Q: What does DFT-HSE06 give for Cr on Hf's site in HfZrO4 (Pc) (polar orthorhombic phase, Hf and Zr in alternate (001) planes, charge -1, spin 3/2, about C1 symmetry, nucleus: Hf with 7 O at 2.04 to 2.26 Å, 3.43 Å from the atom with the most spin)?
A: The site spin magnetisation (Voronoi-cell integration) is 0.001 electrons and the d contribution to the site's PAW-sphere spin magnetisation is 0.001 electrons.

Task: estimate the r2SCAN on HSE06 geometries result for the complex formed by Al substituting for Si and B substituting for C in 4H-carborundum (4H polytype, charge -1, spin 1/2, on the hexagonal site of Si and the quasi-cubic site of C, about Cs symmetry, nucleus: C with 4 Si at 1.87 to 1.91 Å, 2.98 Å from the atom with the most spin, mean of 2 alike).
Answer: site spin magnetisation (Voronoi-cell integration) 0.053 electrons

Q: What does DD-PBE0 on HSE06 geometries give for the complex formed by Ti substituting for Al and Zr substituting for Al in wurtzite aluminium nitride (P6$_3$mc) (charge +1, spin 1/2, about Cs symmetry, nucleus: Ti with 4 N at 1.94 to 2.07 Å, part of the defect and with the most spin)?
A: The site spin magnetisation (Voronoi-cell integration) is 0.801 electrons.

Q: What does DFT-HSE06 give for S on O's site next to Ta on Hf's site in monoclinic HfO2 (P21/c) (charge 0, spin 1/2, on the O site with 3 Hf at a mean 2.08 Å, about C1 symmetry, nucleus: Hf with 7 O at 2.04 to 2.23 Å, 3.49 Å from the atom with the most spin)?
A: The site spin magnetisation (Voronoi-cell integration) is 0.005 electrons and the d contribution to the site's PAW-sphere spin magnetisation is 0.005 electrons.

Q: What does DD-PBE0 on HSE06 geometries give for the complex formed by Hf substituting for Si and S substituting for O in quartz (silicon(IV) oxide) (P3$_2$21) (charge +3, spin 1/2, about C1 symmetry, nucleus: S with 1 O at 1.58 Å and 1 Si at 2.34 Å, part of the defect and with the most spin)?
A: The site spin magnetisation (Voronoi-cell integration) is 0.750 electrons.

Task: estimate the DD-PBE0 on HSE06 geometries result for the complex formed by F substituting for O and the O vacancy in zircon (ZrSiO$_4$) (charge -2, spin 1/2, about Cs symmetry, nucleus: Zr with 7 O at 2.23 to 2.79 Å and 1 Si at 2.52 Å, with the most spin).
Answer: site spin magnetisation (Voronoi-cell integration) 0.547 electrons

Task: estimate the DD-PBE0 on HSE06 geometries result for the complex formed by Mg substituting for Zr and Ta substituting for Zr in monoclinic zirconium(IV) oxide (P2$_1$/c) (charge -2, spin 1/2, about C1 symmetry, nucleus: Zr with 7 O at 2.06 to 2.28 Å, 3.45 Å from the atom with the most spin).
Answer: site spin magnetisation (Voronoi-cell integration) 0.013 electrons

Task: estimate the PBEsol on HSE06 geometries result for the complex formed by Ti substituting for Hf and the Si vacancy in hafnon (hafnium(IV) silicate) (charge -3, spin 1/2, about Cs symmetry, nucleus: Hf with 8 O at 2.05 to 2.27 Å, 2.05 Å from the atom with the most spin).
Answer: site spin magnetisation (Voronoi-cell integration) -0.002 electrons

Task: estimate the PBEsol on HSE06 geometries result for the complex formed by O substituting for As and Si substituting for Ga in zincblende gallium monoarsenide (charge +1, spin 1/2, about C1 symmetry, nucleus: Ga with 3 As at 2.45 to 2.48 Å, with the most spin) (remark: this charge is never the stable one).
Answer: site spin magnetisation (Voronoi-cell integration) 0.314 electrons

Q: What does r2SCAN on HSE06 geometries give for Sc substituting for Sn in tetragonal rutile tin(IV) oxide (charge +1, spin 1, about C2v symmetry, nucleus: Sc with 6 O at 2.01 to 2.27 Å, part of the defect, 2.27 Å from the atom with the most spin)?
A: The site spin magnetisation (Voronoi-cell integration) is -0.021 electrons.

Task: estimate the DD-PBE0 on HSE06 geometries result for Cd on Ga's site next to Mn on Ga's site in wurtzite GaN (P63mc) (charge 0, spin 3/2, about Cs symmetry, nucleus: Cd with 4 N at 2.16 to 2.26 Å, part of the defect, 3.21 Å from the atom with the most spin).
Answer: site spin magnetisation (Voronoi-cell integration) 0.003 electrons

Task: estimate the DFT-HSE06 result for Sn on Si's site next to interstitial Cu in diamond cubic Si (Fd-3m) (charge 0, spin 1/2, about C2v symmetry, nucleus: Si with 4 Si at 2.34 to 2.36 Å, 4.77 Å from the atom with the most spin, mean of 2 alike) (remark: probably depends on the cell's size).
Answer: site spin magnetisation (Voronoi-cell integration) 0.020 electrons, net s-electron spin within the atom's projector augmented-wave sphere 0.006 electrons and atomic p spin population ρ$_p$ (PAW sphere) 0.005 electrons

Task: estimate the DD-PBE0 on HSE06 geometries result for Si substituting for Y in cubic yttrium sesquioxide (charge 0, spin 1/2, on the Y site with 6 O at a mean 2.28 Å, about C1 symmetry, nucleus: Si with 4 O at 1.66 to 1.69 Å, part of the defect, 3.77 Å from the atom with the most spin) (remark: this charge is never the stable one).
Answer: site spin magnetisation (Voronoi-cell integration) 0.005 electrons

Q: What does DFT-HSE06 give for Sn substituting for P in zincblende gallium monophosphide (F$\bar{4}$3m) (charge +1, spin 1, about C3v symmetry, nucleus: Ga with 4 P at 2.35 to 2.38 Å, 5.98 Å from the atom with the most spin, mean of 6 alike) (remark: the ground state is unsure)?
A: The site spin magnetisation (Voronoi-cell integration) is 0.017 electrons, the net s-electron spin within the atom's projector augmented-wave sphere is 0.001 electrons, the atomic p spin population ρ$_p$ (PAW sphere) is 0.014 electrons and the d contribution to the site's PAW-sphere spin magnetisation is 0.005 electrons.

Task: estimate the PBEsol on HSE06 geometries result for the complex formed by F substituting for O and La substituting for Al in alpha-aluminum(III) oxide (R$\bar{3}$c) (charge 0, spin 1/2, about C1 symmetry, nucleus: La with 9 O at 2.15 to 3.05 Å and 1 F at 2.22 Å, part of the defect, 3.09 Å from the atom with the most spin) (remark: this charge is never the stable one).
Answer: site spin magnetisation (Voronoi-cell integration) 0.199 electrons